Computed values

We ran r2SCAN+rVV10 on one In adatom on free-standing monolayer 1H-MoS2 with two S vacancies, one per face at the closest possible separation, under 4% biaxial tensile strain (remark: not checked against measurements; the saddle is unconfirmed; assumes that the spin changes freely) and found that its barrier to pass through the sheet from where it lands is 1.57 eV. When a single Nb atom on free-standing monolayer 1H-MoS2 doped with O at both S sites of one column is calculated with RPBE on r2SCAN+rVV10 geometries (remark: not checked against measurements; a trap on the path costs more to leave), the barrier to pass through the sheet from where it lands is 2.22 eV. We ran r2SCAN+rVV10 on single Pb atom on freestanding InSe monolayer with one Se vacancy in the top Se layer (remark: not checked against measurements; assumes that the spin changes freely) and found that its barrier to pass through the sheet from where it lands (from above) is 1.76 eV and its barrier to pass through the sheet from where it lands (from below) is 1.21 eV. We ran RPBE on r2SCAN+rVV10 geometries on one Re atom on free-standing monolayer 1H-MoS2 with three empty S columns about one ring (remark: not checked against measurements; a trap on the path costs more to leave; leaving the opening costs more) and found that its barrier to pass through the sheet from where it lands is 1.11 eV. We ran HSE06-D3(BJ) on r2SCAN+rVV10 geometries on one O atom on freestanding graphene with an SW defect (remark: r2SCAN+rVV10 missed the one such barrier measured; bonds of the sheet break open; only between two bound sites, not for getting free; partly strain, at r2SCAN+rVV10's lattice constant) and found that its barrier to pass through the sheet from where it lands is 2.24 eV. We ran HSE06+rVV10 on r2SCAN+rVV10 geometries on one Pb atom on free-standing monolayer 1H-WSe2 with two neighbouring empty Se columns (remark: not checked against measurements; leaving the opening costs more) and found that its barrier to pass through the sheet from where it lands is 1.87 eV. We ran HSE06+rVV10 on r2SCAN+rVV10 geometries on V adatom on free-standing 1H-MoSe2 monolayer with a Mo monovacancy (remark: not checked against measurements; a trap on the path costs more to leave; leaving the opening costs more; this method shows no barrier at that structure) and found that its barrier to pass through the sheet from where it lands is -0.02 eV. When one Cs atom on free-standing monolayer 1H-WSe2 with two neighbouring empty Se columns is calculated with r2SCAN+rVV10 (remark: not checked against measurements), the barrier to pass through the sheet from where it lands is 3.40 eV. When one Ta atom on free-standing pristine monolayer h-BN, at 4% biaxial tension is calculated with rev-vdW-DF2 on r2SCAN+rVV10 geometries (remark: not checked against measurements; assumes that the spin changes freely), the barrier to pass through the sheet from where it lands is 2.82 eV. We ran RPBE on r2SCAN+rVV10 geometries on one Pb adatom on free-standing monolayer h-BN with a tetravacancy (one N and its three neighbours removed) whose 6 rim atoms each hold one H (remark: not checked against measurements; assumes that the spin changes freely) and found that its barrier to pass through the sheet from where it lands is 2.19 eV. We ran r2SCAN+rVV10 on one F atom on free-standing monolayer h-BN with a 21.8° tilt grain boundary of pentagons and heptagons containing B–B bonds (relaxed defect asymmetric between its two sides, one designated the upper) (remark: r2SCAN+rVV10 missed the one such barrier measured; bonds of the sheet break open) and found that its barrier to pass through the sheet from where it lands (from above) is 3.33 eV, its barrier to pass through the sheet from where it lands (from below) is 2.93 eV, its energy relative to the free atom (at the transition state for passing through) is -0.05 eV, its energy relative to ½ F2 (at the transition state for passing through) is 0.79 eV and its energy relative to an adatom on the pristine sheet (at the transition state for passing through) is 1.58 eV. We ran RPBE on r2SCAN+rVV10 geometries on lone calcium atom on a free-standing one-layer 1H-MoTe2 membrane with one vacant Te column (two Te atoms missing) (remark: not checked against measurements; assumes that the spin changes freely; leaving the opening costs more) and found that its barrier to pass through the sheet from where it lands is 1.19 eV. We ran r2SCAN+rVV10 on a defect-free freestanding 1H-MoS2 monolayer with one Se atom on it (remark: r2SCAN+rVV10 missed the one such barrier measured; bonds of the sheet break open; the guest pulls one of the sheet's atoms from its place; the atom probably desorbs more easily than it passes) and found that its barrier to pass through the sheet from where it lands is 6.95 eV. When 1H-WSe2 monolayer (free-standing) with two nearest-possible Se vacancies on opposite faces, plus one B atom is calculated with HSE06-D3(BJ) on r2SCAN+rVV10 geometries (remark: r2SCAN+rVV10 missed the one such barrier measured; bonds of the sheet break open; only between two bound sites, not for getting free; leaving the opening costs more; partly strain, at r2SCAN+rVV10's lattice constant), the barrier to pass through the sheet from where it lands is 0.49 eV. When one rhenium atom on an unsupported 1T-phase SnS2 monolayer with one sulfur vacancy on the upper side is calculated with HSE06+rVV10 on r2SCAN+rVV10 geometries (remark: not checked against measurements; a trap on the path costs more to leave; from below, a trap on the path costs more to leave), the barrier to pass through the sheet from where it lands (from above) is 0.73 eV and the barrier to pass through the sheet from where it lands (from below) is 1.08 eV. When lone zirconium atom on a free-standing one-layer 1H-MoTe2 membrane with one vacant Te column (two Te atoms missing) is calculated with r2SCAN+rVV10 (remark: not checked against measurements; a trap on the path costs more to leave; leaving the opening costs more), the barrier to pass through the sheet from where it lands is 0.90 eV. We ran RPBE-D3(0) on r2SCAN+rVV10 geometries on one Se atom on free-standing monolayer h-BN with a 21.8° tilt grain boundary of pentagons and heptagons containing N–N bonds (relaxed defect asymmetric between its two sides, one designated the upper) (remark: r2SCAN+rVV10 missed the one such barrier measured; bonds of the sheet break open; the atom probably desorbs more easily than it passes; partly strain, at r2SCAN+rVV10's lattice constant) and found that its barrier to pass through the sheet from where it lands (from above) is 3.67 eV and its barrier to pass through the sheet from where it lands (from below) is 3.67 eV. We ran HSE06-D3(BJ) on r2SCAN+rVV10 geometries on one sulfur atom on free-standing monolayer hexagonal BN with a Stone–Wales defect (relaxed defect asymmetric between its two sides, one designated the upper) (remark: r2SCAN+rVV10 missed the one such barrier measured; bonds of the sheet break open; new bonds form within the sheet; leaves out a step that changes one of the sheet's bonds; the atom heals the defect; only between two bound sites, not for getting free; partly strain, at r2SCAN+rVV10's lattice constant) and found that its barrier to pass through the sheet from where it lands (from above) is 1.51 eV and its barrier to pass through the sheet from where it lands (from below) is 1.51 eV. When one Ti atom on free-standing single-layer trigonal-prismatic (1H) MoS2 with one top-face S vacancy, at 4% biaxial tensile strain is calculated with rev-vdW-DF2 on r2SCAN+rVV10 geometries (remark: not checked against measurements), the barrier to pass through the sheet from where it lands (from above) is 2.83 eV and the barrier to pass through the sheet from where it lands (from below) is 1.04 eV. When single Ca adatom on suspended monolayer 1H (trigonal prismatic) MoS2 with one Mo site occupied by Nb is calculated with HSE06+rVV10 on r2SCAN+rVV10 geometries (remark: not checked against measurements), the barrier to pass through the sheet from where it lands is 7.61 eV. We ran RPBE-D3(0) on r2SCAN+rVV10 geometries on one Br atom on free-standing monolayer h-BN with a four-atom hole (one N and its three neighbours) (remark: r2SCAN+rVV10 missed the one such barrier measured; bonds of the sheet break open; the top is no saddle, but the path's highest minimum; a trap on the path costs more to leave; only between two bound sites, not for getting free; leaving the opening costs more; partly strain, at r2SCAN+rVV10's lattice constant) and found that its barrier to pass through the sheet from where it lands is 0.00 eV. When one Ga atom on substrate-free monolayer 1H-TaS2 with an isolated O_S point defect in the top S sublayer is calculated with r2SCAN+rVV10 on rev-vdW-DF2 geometries (remark: not checked against measurements; noisy, as this method makes the sheet falsely magnetic), the barrier to pass through the sheet from where it lands (from above) is 4.46 eV and the barrier to pass through the sheet from where it lands (from below) is 4.33 eV. When one Si atom on free-standing monolayer h-BN with a four-atom hole (one N and its three neighbours) is calculated with r2SCAN+rVV10 (remark: r2SCAN+rVV10 missed the one such barrier measured; the atom falls into the opening, which then holds it; leaving the opening costs more), the barrier to pass through the sheet from where it lands is 0.00 eV. We ran rev-vdW-DF2 on r2SCAN+rVV10 geometries on one Se atom on free-standing graphene with a divacancy whose 4 rim atoms each carry one H (remark: r2SCAN+rVV10 missed the one such barrier measured; the atom probably desorbs more easily than it passes; partly strain, at r2SCAN+rVV10's lattice constant) and found that its barrier to pass through the sheet from where it lands is 1.96 eV. When single Ga atom on free-standing ML 1T-PtSe2 with a top-bottom Se vacancy pair at the shortest possible separation is calculated with rev-vdW-DF2 on r2SCAN+rVV10 geometries (remark: not checked against measurements; leaving the opening costs more), the barrier to pass through the sheet from where it lands is 0.90 eV. We ran HSE06+rVV10 on r2SCAN+rVV10 geometries on one Sn atom on free-standing monolayer 1T-PtSe2 with one Pt vacancy (remark: not checked against measurements; may not be converged; the atom pulls one of the sheet's from its place; a trap on the path costs more to leave; from below, a trap on the path costs more to leave; assumes that the spin changes freely; leaving the opening costs more) and found that its barrier to pass through the sheet from where it lands (from above) is 1.12 eV and its barrier to pass through the sheet from where it lands (from below) is 1.13 eV. We ran RPBE on r2SCAN+rVV10 geometries on single Sn atom on freestanding 1H-MoTe2 monolayer with one Te vacancy in the top Te layer (remark: not checked against measurements; assumes that the spin changes freely) and found that its barrier to pass through the sheet from where it lands (from above) is 4.26 eV and its barrier to pass through the sheet from where it lands (from below) is 1.92 eV. When 1H-MoS2 monolayer (free-standing) with two nearest-possible S vacancies on opposite faces, plus one P atom is calculated with r2SCAN+rVV10 (remark: r2SCAN+rVV10 missed the one such barrier measured; bonds of the sheet break open; only between two bound sites, not for getting free; leaving the opening costs more), the barrier to pass through the sheet from where it lands is 2.10 eV. When one Pt atom on free-standing monolayer 1H-MoS2 with two S vacancies, one in each face and as close as they can be, at 4% biaxial tension is calculated with rev-vdW-DF2 on r2SCAN+rVV10 geometries (remark: not checked against measurements; may not be converged; leaving the opening costs more), the barrier to pass through the sheet from where it lands is 0.64 eV. We ran rev-vdW-DF2 on r2SCAN+rVV10 geometries on a defect-free freestanding 1H-WS2 monolayer with one C atom on it (remark: r2SCAN+rVV10 missed the one such barrier measured; a trap on the path costs more to leave; the top is a crossing of two spin states, not a saddle; partly strain, at r2SCAN+rVV10's lattice constant) and found that its barrier to pass through the sheet from where it lands is 0.71 eV. We ran rev-vdW-DF2 on r2SCAN+rVV10 geometries on a lone N atom on free-standing monolayer h-BN with a four-atom defect hole consisting of one B site and its three neighbouring sites (remark: r2SCAN+rVV10 missed the one such barrier measured; bonds of the sheet break open; only between two bound sites, not for getting free; leaving the opening costs more; changing places with one of the sheet's atoms may be far easier; partly strain, at r2SCAN+rVV10's lattice constant) and found that its barrier to pass through the sheet from where it lands is 0.03 eV. When one O atom on free-standing monolayer h-BN with a 21.8° tilt boundary of pentagons and heptagons, with B-B bonds (the relaxed defect's two sides differ, and one is called the upper) is calculated with RPBE-D3(0) on r2SCAN+rVV10 geometries (remark: r2SCAN+rVV10 missed the one such barrier measured; bonds of the sheet break open; only between two bound sites, not for getting free; leaving the opening costs more; partly strain, at r2SCAN+rVV10's lattice constant), the barrier to pass through the sheet from where it lands (from above) is 2.29 eV and the barrier to pass through the sheet from where it lands (from below) is 1.12 eV.